Computed values

Formula  Case  Theory  Result
first intermediate in the aqueous cleavage of the Si-Si bond of SiH-Si at a corner of a ten-atom cage cut from silicon and capped with H, as on a (111) face (a cluster model of silicon) by NH2O⁻  3 further explicit waters, etchant at 1 mol/L, associative path; at this point: adduct  ωB97M-V/SMD//B3LYP-D4  Si–Si(leaving group) Wiberg bond index 0.93; IAO partial charge of the central Si 0.39 e; partial charge on the leaving silicon from intrinsic atomic orbital analysis 0.19 e; Si-O Wiberg bond order (new bond) 0.39
first intermediate in the aqueous cleavage of the Si-Si bond of SiH(OH)-Si on an edge of a ten-atom cage cut from silicon and capped with H, as on a (100) face (a cluster model of silicon) by HF2⁻ with NH4⁺  3 further explicit waters, etchant at 1 mol/L, its parts already together, associative path; at this point: adduct  ωB97M-V/SMD//B3LYP-D4  Si–Si(leaving group) Wiberg bond index 0.76; IAO partial charge of the central Si 0.95 e; partial charge on the leaving silicon from intrinsic atomic orbital analysis -0.14 e; Si-F Wiberg bond order (new bond) 0.37
first transition state in the aqueous oxidation of the Si-Si bond of SiH3-SiH3 (a cluster model of silicon) by HO2⁻  2 further explicit waters, etchant at 1 mol/L, multistep oxidation; at this point: Si-O forms  ωB97M-V/SMD//B3LYP-D4  Si–Si(leaving group) Wiberg bond index 0.99; IAO partial charge of the central Si 0.36 e; partial charge on the leaving silicon from intrinsic atomic orbital analysis 0.45 e
the first intermediate in the aqueous cleavage of the Si-Si bond of SiH(SiH3)2-SiH3 (a cluster model of silicon) by OH⁻  2 further explicit waters, etchant at 1 mol/L, associative path; at this point: adduct  ωB97M-V/SMD//B3LYP-D4  Si–Si(leaving group) Wiberg bond index 0.96; IAO partial charge of the central Si 0.41 e; partial charge on the leaving silicon from intrinsic atomic orbital analysis 0.33 e; Si-O Wiberg bond order (new bond) 0.40
the first transition state in the aqueous oxidation of the Si-Si bond of SiF3-SiH(SiH3)2 (a cluster model of silicon) by peracetic acid  3 further explicit waters, etchant at 1 mol/L, multistep oxidation; at this point: Si-O forms and H transfer  ωB97M-V/SMD//B3LYP-D4  Si–Si(leaving group) Wiberg bond index 0.91; IAO partial charge of the central Si 1.66 e; partial charge on the leaving silicon from intrinsic atomic orbital analysis -0.08 e; Wiberg bond order of the Si–O bond being formed 0.27
intermediate in the aqueous oxidation of the Si-Si bond of SiH2F-SiH3 (a cluster model of silicon) by peracetic acid with HF  3 further explicit waters, etchant at 1 mol/L, its parts already together, multistep oxidation; at this point: adduct  ωB97M-V/SMD//B3LYP-D4  Si–Si(leaving group) Wiberg bond index 0.93; IAO partial charge of the central Si 0.92 e; partial charge on the leaving silicon from intrinsic atomic orbital analysis 0.32 e; Si-O Wiberg bond order (new bond) 0.36
first transition state in the aqueous cleavage of the Si-Si bond of Si(NH2)3-SiH3 (a cluster model of silicon-rich nitride) by HF2⁻  3 further explicit waters, etchant at 1 mol/L, associative path; at this point: Si-F forms  ωB97M-V/SMD//B3LYP-D4  Si–Si(leaving group) Wiberg bond index 0.92; IAO partial charge of the central Si 1.36 e; partial charge on the leaving silicon from intrinsic atomic orbital analysis 0.35 e; Wiberg bond order of the Si–F bond being formed 0.15
first intermediate in the aqueous cleavage of the Si-Si bond of Si(NH2)3-SiH3 (a cluster model of silicon-rich nitride) by OH⁻  3 further explicit waters, etchant at 1 mol/L, associative path; at this point: adduct  ωB97M-V/SMD//B3LYP-D4  Si–Si(leaving group) Wiberg bond index 0.68; IAO partial charge of the central Si 1.49 e; partial charge on the leaving silicon from intrinsic atomic orbital analysis 0.07 e; Si-O Wiberg bond order (new bond) 0.50
first transition state in the aqueous oxidation of the Si-Si bond of SiF3-SiH3 (a cluster model of silicon) by H2O2 with NH3  3 further explicit waters, etchant at 1 mol/L, its parts already together, multistep oxidation; at this point: Si-O forms  ωB97M-V/SMD//B3LYP-D4  Si–Si(leaving group) Wiberg bond index 0.92; IAO partial charge of the central Si 1.65 e; partial charge on the leaving silicon from intrinsic atomic orbital analysis 0.33 e; Wiberg bond order of the Si–O bond being formed 0.21
first intermediate in the aqueous cleavage of the Si-Si bond of SiF3-SiH2CH3 (a cluster model of carbon-doped silicon) by F⁻  3 further explicit waters, etchant at 1 mol/L, associative path; at this point: adduct  ωB97M-V/SMD//B3LYP-D4  Si–Si(leaving group) Wiberg bond index 0.89; IAO partial charge of the central Si 1.67 e; partial charge on the leaving silicon from intrinsic atomic orbital analysis 0.51 e
second transition state in the aqueous cleavage of the Si-Si bond of SiHF2-SiH3 (a cluster model of silicon) by OH⁻ with N(CH3)4⁺  3 further explicit waters, etchant at 1 mol/L, its parts already together, associative path; at this point: Si-Si breaks and H transfer  ωB97M-V/SMD//B3LYP-D4  Si–Si(leaving group) Wiberg bond index 0.19; IAO partial charge of the central Si 1.73 e; partial charge on the leaving silicon from intrinsic atomic orbital analysis -0.28 e
intermediate in the aqueous oxidation of SiH(OH)$_{2}$-SiH$_{3}$ (a cluster model of silicon) by ClO⁻ at the Si-Si bond  3 further explicit waters, etchant at 1 mol/L, multistep oxidation; at this point: adduct  ωB97M-V/SMD//B3LYP-D4  Si–Si(leaving group) Wiberg bond index 0.84; IAO partial charge of the central Si 1.24 e; partial charge on the leaving silicon from intrinsic atomic orbital analysis 0.28 e
first transition state in the aqueous oxidation of the Si-Si bond of SiF3-SiF3 (a cluster model of silicon) by peracetic acid  3 further explicit waters, etchant at 1 mol/L, multistep oxidation; at this point: Si-O forms  ωB97M-V/SMD//B3LYP-D4  Si–Si(leaving group) Wiberg bond index 0.83; IAO partial charge of the central Si 1.62 e; partial charge on the leaving silicon from intrinsic atomic orbital analysis 1.62 e
first intermediate in the aqueous cleavage of the Si-Si bond of SiH2-SiH2 in the ring SiH2(SiH2)5 (a cluster model of amorphous silicon) by HF2⁻  3 further explicit waters, etchant at 1 mol/L, associative path; at this point: adduct  ωB97M-V/SMD//B3LYP-D4  Si–Si(leaving group) Wiberg bond index 0.80; IAO partial charge of the central Si 0.53 e; partial charge on the leaving silicon from intrinsic atomic orbital analysis 0.05 e; Si-F Wiberg bond order (new bond) 0.28
TS1 for OH⁻-induced cleavage of the Si-Si bond of the Si cluster model Si(OH)$_{3}$-SiH$_{2}$F in water  3 further explicit waters, etchant at 1 mol/L, associative path; at this point: Si-O forms and H transfer  ωB97M-V/SMD//B3LYP-D4  Si–Si(leaving group) Wiberg bond index 0.86; IAO partial charge of the central Si 1.51 e; partial charge on the leaving silicon from intrinsic atomic orbital analysis 0.81 e; Wiberg bond order of the Si–O bond being formed 0.16
the second transition state in the aqueous cleavage of the Si-Si bond of Si(OH)3-SiH2SiH3 (a cluster model of silicon) by water  3 further explicit waters, in pure water, associative path; at this point: Si-Si breaks and H transfer  ωB97M-V/SMD//B3LYP-D4  Si–Si(leaving group) Wiberg bond index 0.36; IAO partial charge of the central Si 1.80 e; partial charge on the leaving silicon from intrinsic atomic orbital analysis -0.28 e
intermediate in the aqueous cleavage of the Si-Si bond of Si(OH)3-SiH2CH3 (a cluster model of carbon-doped silicon) by water  3 further explicit waters, in pure water, associative path; at this point: adduct  ωB97M-V/SMD//B3LYP-D4  Si–Si(leaving group) Wiberg bond index 0.89; IAO partial charge of the central Si 1.50 e; partial charge on the leaving silicon from intrinsic atomic orbital analysis 0.53 e
second transition state in the aqueous cleavage of the Si-Si bond of Si(OH)2-Si on an edge of a ten-atom cage cut from silicon and capped with H, as on a (100) face (a cluster model of silicon) by HF2⁻ with NH4⁺  3 further explicit waters, etchant at 1 mol/L, its parts already together, associative path; at this point: Si-Si breaks  ωB97M-V/SMD//B3LYP-D4  Si–Si(leaving group) Wiberg bond index 0.34; IAO partial charge of the central Si 1.47 e; partial charge on the leaving silicon from intrinsic atomic orbital analysis -0.38 e
first intermediate in the aqueous cleavage of the Si-Si bond of SiH(OH)2-SiH3 (a cluster model of silicon) by OH⁻ with N(CH3)4⁺  3 further explicit waters, etchant at 1 mol/L, its parts already together, associative path; at this point: adduct  ωB97M-V/SMD//B3LYP-D4  Si–Si(leaving group) Wiberg bond index 0.88; IAO partial charge of the central Si 1.25 e; partial charge on the leaving silicon from intrinsic atomic orbital analysis 0.24 e
second transition state in the aqueous cleavage of the Si-Si bond of Si(OH)3-Si(OH)3 (a cluster model of silicon) by water  3 further explicit waters, in pure water, associative path; at this point: Si-Si breaks  ωB97M-V/SMD//B3LYP-D4  Si–Si(leaving group) Wiberg bond index 0.40; IAO partial charge of the central Si 1.75 e; partial charge on the leaving silicon from intrinsic atomic orbital analysis 1.06 e
INT1 on the aqueous pathway for OH⁻ scission of the Si–Si bond of the silicon model cluster SiF$_{3}$–SiH(SiH$_{3}$)$_{2}$  3 further explicit waters, etchant at 1 mol/L, associative path; at this point: adduct  ωB97M-V/SMD//B3LYP-D4  Si–Si(leaving group) Wiberg bond index 0.84; IAO partial charge of the central Si 1.69 e; partial charge on the leaving silicon from intrinsic atomic orbital analysis -0.10 e; Si-O Wiberg bond order (new bond) 0.70
second intermediate in the aqueous oxidation of the Si-Si bond of SiF3-SiH2F (a cluster model of silicon) by HO2⁻  3 further explicit waters, etchant at 1 mol/L, multistep oxidation; at this point: with the bond whole  ωB97M-V/SMD//B3LYP-D4  Si–Si(leaving group) Wiberg bond index 0.85; IAO partial charge of the central Si 1.56 e; partial charge on the leaving silicon from intrinsic atomic orbital analysis 0.91 e
the first transition state in the aqueous oxidation of the Si-Si bond of SiF-Si at a corner of a ten-atom cage cut from silicon and capped with H, as on a (111) face (a cluster model of silicon) by H2O2 with NH3  3 further explicit waters, etchant at 1 mol/L, its parts already together, multistep oxidation; at this point: Si-O forms and H transfer  ωB97M-V/SMD//B3LYP-D4  Si–Si(leaving group) Wiberg bond index 0.96; IAO partial charge of the central Si 0.58 e; partial charge on the leaving silicon from intrinsic atomic orbital analysis 0.22 e; Wiberg bond order of the Si–O bond being formed 0.03
the intermediate in the aqueous oxidation of the Si-Si bond of Si(SiH3)(OH)2-SiH3 (a cluster model of silicon) by HO2⁻  2 further explicit waters, etchant at 1 mol/L, multistep oxidation; at this point: adduct  ωB97M-V/SMD//B3LYP-D4  Si–Si(leaving group) Wiberg bond index 0.89; IAO partial charge of the central Si 1.12 e; partial charge on the leaving silicon from intrinsic atomic orbital analysis 0.28 e